1. Ru(dmpd)2 adsorbed on Ru(0001), dmpd: 2,4-dimethylpentadienyl: detailed balance with unit sticking on r2SCAN+rVV10//rev-vdW-DF2 (remark: the same calculation in rev-vdW-DF2 missed its lab check on binding energies) log10 of the desorption rate constant in s⁻¹ at 200 °C 1.2, log10 of the desorption rate constant in s⁻¹ at 300 °C 4.1, log10 of the desorption rate constant in s⁻¹ at 400 °C 6.1
2. HCN adsorbate on the silicon-terminated (112) face of tetragonal-phase MoSi2: detailed balance with unit sticking on optB88-vdW//rev-vdW-DF2 (remark: the same calculation in rev-vdW-DF2 missed its lab check on binding energies; the surface itself rearranges) log10 of the desorption rate constant in s⁻¹ at 200 °C 1.0, log10 of the desorption rate constant in s⁻¹ at 300 °C 3.9, log10 of the desorption rate constant in s⁻¹ at 400 °C 5.9
3. NiF2 adsorbed on Ni/Si-terminated NiSi(111): detailed balance with unit sticking on rev-vdW-DF2 (remark: this method missed its lab check on binding energies; some starts fell apart, so it may be short-lived) log10 of the desorption rate constant in s⁻¹ at 200 °C -29.2, log10 of the desorption rate constant in s⁻¹ at 300 °C -21.1, log10 of the desorption rate constant in s⁻¹ at 400 °C -15.5
4. MoOBr2/Mo(110) adsorption system: detailed balance with unit sticking on optB88-vdW//rev-vdW-DF2 (remark: the same calculation in rev-vdW-DF2 missed its lab check on binding energies; some starts fell apart, so it may be short-lived) log10 of the desorption rate constant in s⁻¹ at 200 °C -35.7, log10 of the desorption rate constant in s⁻¹ at 300 °C -26.3, log10 of the desorption rate constant in s⁻¹ at 400 °C -19.7
5. SiBr3I on Si-terminated C54-TiSi2(111): detailed balance with unit sticking on rev-vdW-DF2 (remark: this method missed its lab check on binding energies) log10 of the desorption rate constant in s⁻¹ at 200 °C 12.0, log10 of the desorption rate constant in s⁻¹ at 300 °C 12.8, log10 of the desorption rate constant in s⁻¹ at 400 °C 13.3
6. Si2H6/Cu(111) adsorption system: detailed balance with unit sticking on rev-vdW-DF2 (remark: this method missed its lab check on binding energies; an adsorbate has partly split) log10 of the desorption rate constant in s⁻¹ at 200 °C 6.5, log10 of the desorption rate constant in s⁻¹ at 300 °C 8.2, log10 of the desorption rate constant in s⁻¹ at 400 °C 9.4
7. BH2OH adsorbed on W(110): detailed balance with unit sticking on rev-vdW-DF2 (remark: this method missed its lab check on binding energies) log10 of the desorption rate constant in s⁻¹ at 200 °C -7.0, log10 of the desorption rate constant in s⁻¹ at 300 °C -2.7, log10 of the desorption rate constant in s⁻¹ at 400 °C 0.3
8. Al(C2H5)2Cp adsorbed on Al/Sc-terminated Al3Sc(111): detailed balance with unit sticking on rev-vdW-DF2 (remark: this method missed its lab check on binding energies) log10 of the desorption rate constant in s⁻¹ at 200 °C 2.7, log10 of the desorption rate constant in s⁻¹ at 300 °C 5.7, log10 of the desorption rate constant in s⁻¹ at 400 °C 7.7